{"formula": "HfSiO4 (hafnium orthosilicate)", "sg": "I4_1/amd", "case": "hydrogen interstitial paired with a silicon-on-hafnium antisite (H_{i}–Si_{Hf}), charge -1, atom: O with 1 Si at 1.58 Å and 1 Hf at 2.06 Å, 1.8 Å from the defect", "xc": "HSE06 ΔSCF on r2SCAN geometries", "remark": "such values missed their lab check", "core-level O 1s binding-energy shift (relative to the perfect crystal) [eV]": -1.66}
{"formula": "tetragonal P42/nmc HfO2 containing 12.5 La atoms per 100 cation sites and 3.12 compensating vacancies per 100 O sites (dopants successively filling adjacent cation sheets normal to the polar phase's [010] direction)", "case": "no external stress, supercell composition Hf28La4O62", "xc": "r2SCAN+rVV10", "remark": "this method missed its lab check; the tetragonal cell is distorted, and is tetragonal only on average", "energy relative to the polar Pca21 phase [meV per formula unit]": -11.4}
{"formula": "first TS in the Sc-O bond-breaking reaction of HF2⁻(aq) with the Sc2O3 model cluster ScF2(H2O)-OSc(OH)2(H2O)", "case": "3 further explicit waters, etchant at 1 mol/L, a path on which the metal first binds the new group; at this point: Sc-F forms", "xc": "ωB97M-V/SMD//B3LYP-D4", "Sc-O Wiberg bond order (bond to the leaving group)": 0.46, "intrinsic atomic orbital charge on the central Sc [e]": 1.48, "intrinsic atomic orbital charge on the leaving O [e]": -0.85, "Sc-F Wiberg bond order (forming bond)": 0.10}
{"formula": "amorphous ternary oxide containing gallium and zinc in a mole ratio of 5 to 1", "case": "Zn atom (bonded to 4 O; 3.70 Å from the defect) at interstitial H (charge -1; as a hydroxyl; nearest metals Ga at 2.3 Å, Ga at 2.6 Å, Ga at 2.7 Å, Zn at 3.0 Å and Ga at 3.2 Å)", "xc": "HSE06 on r2SCAN geometries", "remark": "such values missed their lab check; a learned potential made the glass; metals trap two of the electrons; includes a lasting rearrangement of the glass", "quadrupole coupling C_Q of ⁶⁷Zn [MHz]": -20.5}
{"formula": "oxygen vacancy (V_O) close to the interface between amorphous La2O3 and amorphous SiO2", "case": "5.9 Å into the amorphous SiO2 from interface 1, total charge 0, reaction: Si-Si + H2O → Si-OH + H-Si", "xc": "r2SCAN+rVV10 + transition-state theory with a kT/h prefactor", "remark": "one path at one site in one model; not checked against measurements", "log10 of the zero-point-corrected forward rate per second (at 125 °C)": 0.8, "log10 of the zero-point-corrected forward rate per second (at 400 °C)": 6.0, "log10 of the zero-point-corrected reverse rate per second (at 125 °C)": -15.7, "log10 of the zero-point-corrected reverse rate per second (at 400 °C)": -3.8}
{"formula": "hydroxylated α-Al2O3(0001) surface (15.3 bridging OH nm⁻²)", "case": "reaction O-H* + (O)2TiCl2* → (O)3TiCl* + HCl (later ligand exchange; following O-H* + TiCl4 → O-TiCl3* + HCl and then O-H* + O-TiCl3* → (O)2TiCl2* + HCl; the grafted Ti is bonded to two O and one OH of the surface), 1.37 nm² surface cell", "xc": "HSE06-D3(BJ)//r2SCAN+rVV10", "remark": "r2SCAN+rVV10 missed its lab check on barriers; a higher saddle may lie on the way; a lower path may exist; the products lie above the transition state; the saddle covers only part of the step", "activation barrier [eV]": 0.44, "overall barrier (largest rise from any state to a later one, desorption included) [eV]": 1.09}
{"formula": "Si(100)-(2×1), with one Cl on each dimer atom", "case": "etch step ClF3(g) → ClF (near the surface, with no covalent bond to it) + F (held as an anion, near the surface but with no covalent bond to it) + F (on the site's own Si), with the surface's Si-Si parted (the first reaction of ClF3 near the Si-Si dimer bond of (*Si)2(*SiCl)SiCl), 1.18 nm² cell", "xc": "transition-state theory on r2SCAN+rVV10", "remark": "this method missed its lab check on barriers; a spin crossing wasn't calculated; another bond may react more easily; the path was followed in a higher electronic state", "log10 of the rate of crossing the barrier in s⁻¹ (from the gas at 1 Torr, per free site, 25 °C)": 1.3, "log10 of the rate of crossing the barrier in s⁻¹ (from the gas at 1 Torr, per free site, 250 °C)": 1.4, "log10 of the rate of crossing the barrier in s⁻¹ (from the gas at 1 Torr, per free site, 600 °C)": 1.7, "log10 of the rate constant of crossing the barrier in s⁻¹ (from the adsorbed state, 25 °C)": 8.6, "log10 of the rate constant of crossing the barrier in s⁻¹ (from the adsorbed state, 250 °C)": 10.4, "log10 of the rate constant of crossing the barrier in s⁻¹ (from the adsorbed state, 600 °C)": 11.4}
{"formula": "amorphous ZrO2 capacitor with TiN(001) electrodes and 5.2 excess O atoms per nm²", "case": "added O atom (bonded to 5 Ti at 2.10 to 2.22 Å; 2.3 Å into the electrode from the electrode's outer plane) at interstitial O (2.3 Å into the electrode from the electrode's outer plane) in a stack", "xc": "LAK ΔSCF on r2SCAN geometries", "remark": "atoms' shifts narrowly missed their lab check; one small model of the interface; includes a wider rearrangement of the stack; atoms move off their sites; the shift's zero is unsure by a few tenths of an eV; includes this model's interface dipole", "core-level O 1s binding-energy shift (relative to the mean line 3 to 5.5 Å from the metal in the amorphous ZrO2 without the defect) [eV]": 0.99}
{"formula": "hexagonal gallium(III) nitride", "case": "gallium-site magnesium paired with gallium-site lithium (Mg_{Ga}–Li_{Ga}), μ_tot(q = 0) = 1 μB, μ_tot(q = -1) = 2 μB, q = -1 in a metastable atomic configuration", "xc": "r2SCAN", "remark": "the spin is unsure; such energies were too low in their lab check", "vertical photoionization energy (electron release from charge -1) [eV]": 1.23, "vertical emission energy if radiative (hole capture at charge -1) [eV]": 1.14}
{"formula": "bare Mo(110) surface", "case": "band of the Si-Cl stretch of Cl bonded to Mo and Si (mixed with the Mo-Si stretch of Si bonded to three Cl and Mo; one mode per cell) at the reacting site after the step SiCl4 → SiCl3* + Cl*, cell area 1.1 nm²", "xc": "PBEsol", "remark": "such values missed their lab check in r2SCAN+rVV10; the product may have lower forms", "harmonic wavenumber [cm-1]": 380}
{"formula": "amorphous Al2SiO5", "case": "one Ne atom, at one cell's bottleneck, in a ring of 3 Al, 3 Si and 6 O atoms, centred 1.65 Å from the nearest atom of the undisturbed glass, closest contact Ne to O 2.29 Å", "xc": "PBE0-D3(BJ) on r2SCAN+rVV10 geometries", "remark": "not checked against measurements; a learned potential made the glass; bonds of the glass change", "barrier to permeation (highest point of the easiest path through the glass, relative to the free gas) [eV]": 1.11, "barrier to diffusion (highest point of the easiest path through the glass, relative to the lowest site) [eV]": 1.19}
{"formula": "ordered Ga0.25Al0.75P", "sg": "P-43m", "case": "gallium-site platinum (Pt_{Ga}), ordered alloy, chemical potentials referenced to the elemental phases", "xc": "rev-vdW-DF2 with HSE06 band edges", "remark": "not checked against measurements", "formation energy with Fermi level in mid gap [eV]": 2.13, "most stable charge with Fermi level in mid gap [e]": 0.00}
{"formula": "ZrO2", "sg": "Pca21", "case": "interstitial Co", "xc": "r2SCAN with HSE06 band edges", "remark": "a lower state may be missing; less sure for a partly filled d or f shell; the host's gap may be too narrow", "transition level above valence band (-1/-3) [eV]": 4.89, "transition level below conduction band (-1/-3) [eV]": 0.61}
{"formula": "aqueous conversion of [Zr(C2H3O2)2(OH)3]⁻ (distorted pentagonal bipyramidal, singlet, ligand bound by 4 carboxyl O) to [Zr(C2H3O2)2(OH)3(H2O)]⁻ (octahedral, singlet, ligand bound by 2 carboxyl O)", "case": "balanced by liquid water; ligand, in any protonation state: acetate", "xc": "ωB97M-V/SMD//B3LYP-D4 with no outer waters", "remark": "not checked against measurements", "standard Gibbs energy change at 25 °C [kJ/mol]": 4.5}
{"formula": "sphalerite zinc(II) selenide", "case": "hydrogen interstitial (H_{i}), +1 charge state, 1 × 10²⁰ defects per cm³, excluding phonon scattering by free carriers", "xc": "HSE06 (partly with r2SCAN force constants) + T-matrix and Boltzmann transport", "remark": "the same calculation in r2SCAN missed its lab check on dopants that give free carriers; the defect's scattering is probably a little low; rough, as an atom is too loosely held to be harmonic", "lattice thermal conductivity at 300 K (free paths limited by boundaries to 20 nm) [W/(m K)]": 3.24, "lattice thermal conductivity at 300 K (free paths limited by boundaries to 100 nm) [W/(m K)]": 5.39, "lattice thermal conductivity at 300 K (free paths limited by boundaries to 1000 nm) [W/(m K)]": 7.67}
{"formula": "gaseous MnH2", "case": "name: manganese dihydride", "xc": "binary-encounter-Bethe (BEB) theory on G0W0 levels//ωB97X-D3(BJ)", "remark": "not checked against measurements", "total electron-impact ionization cross section at 70 eV [Å²]": 4.93, "total electron-impact ionization cross section at 100 eV [Å²]": 4.77, "total electron-impact ionization cross section at 200 eV [Å²]": 3.90, "total electron-impact ionization cross section at 500 eV [Å²]": 2.44, "total electron-impact ionization cross section at 1000 eV [Å²]": 1.53}